Within r2SCAN+rVV10, C12H11BrN2O2S (space group P-1) is found to have a formation energy of -0.22 eV per atom. Within r²SCAN, Ca2CdOsO6 (space group R3) is found to have a formation energy of -2.05 eV per atom. Within r2SCAN+rVV10, KCd4Sb3 (space group R-3m) is found to have a formation energy of -0.24 eV per atom. Within r²SCAN, DyFe4Ge2 (space group P42/mnm) is found to have a formation energy of -0.28 eV per atom. FrAuPo (space group Pmma) was studied in r2SCAN+rVV10, where its formation energy equals -0.62 eV per atom. Within r2SCAN+U+rVV10, Tl2VBr4Cl2 (space group C2/m) is found to have a formation energy of -1.02 eV per atom. Within r2SCAN+rVV10, C14H9ClN4O2 (space group P21) is found to have a formation energy of 0.03 eV per atom. Within r2SCAN+rVV10, W3MoSe6S2 (space group P3m1) is found to have a formation energy of -0.71 eV per atom. Within r²SCAN, Co4Ir (space group I4/m) is found to have a formation energy of 0.02 eV per atom. Hf6CoGe2 (space group P-62m) was studied in r²SCAN, where its formation energy equals -0.52 eV per atom. Within r²SCAN, FeNiCu2 (space group P4mm) is found to have a formation energy of 0.03 eV per atom. CaMg2Al (space group Cmcm) was studied in r²SCAN, where its formation energy equals -0.14 eV per atom. Within r²SCAN, VIrGe (space group F-43m) is found to have a formation energy of -0.56 eV per atom. Within r²SCAN, V6FeSn (space group Pm-3) is found to have a formation energy of -0.03 eV per atom. Sc5Ru4In (space group P4/mmm) was studied in r²SCAN, where its formation energy equals -0.61 eV per atom. YPd4 (space group Imma) was studied in r²SCAN, where its formation energy equals -0.67 eV per atom. Within r²SCAN, Ba2ZnGe3 (space group P63/mmc) is found to have a formation energy of -0.60 eV per atom. Within r²SCAN, Pt7AlSi2 (space group I4/mmm) is found to have a formation energy of -0.75 eV per atom. Within r²SCAN, Hf2IrAu (space group P4/mmm) is found to have a formation energy of -0.70 eV per atom. Within r²SCAN, Tl2Cu3RhF12 (space group C2/m) is found to have a formation energy of -1.87 eV per atom. Within r2SCAN+rVV10, La6CTe5 (space group C2/m) is found to have a formation energy of -1.56 eV per atom. Co2Se2ICl (space group Pmm2) was studied in r2SCAN+rVV10, where its formation energy equals -0.41 eV per atom. Sc4Cd3Al (space group P4/mmm) was studied in r²SCAN, where its formation energy equals -0.36 eV per atom. Within r²SCAN, PbRh2(SeO3)4 (space group P1) is found to have a formation energy of -0.92 eV per atom. Within r²SCAN, RuTeSe (space group Fdd2) is found to have a formation energy of -0.39 eV per atom. Within r2SCAN+rVV10, C3H5NO3 (space group P21/c) is found to have a formation energy of -0.65 eV per atom. Gd3Si2S8At (space group C2/c) was studied in r²SCAN, where its formation energy equals -1.59 eV per atom. Within r2SCAN+rVV10, CaLa3N (space group Pm-3m) is found to have a formation energy of -0.55 eV per atom. Within r²SCAN, Mg4CuAu5 (space group P4/mmm) is found to have a formation energy of -0.50 eV per atom. Ta2Nb5Mo (space group I4/mmm) was studied in r²SCAN, where its formation energy equals -0.03 eV per atom. BeHI (space group Cmc21) was studied in r2SCAN+rVV10, where its formation energy equals -0.39 eV per atom. Within r²SCAN, V2MoRh (space group P4/mmm) is found to have a formation energy of -0.26 eV per atom.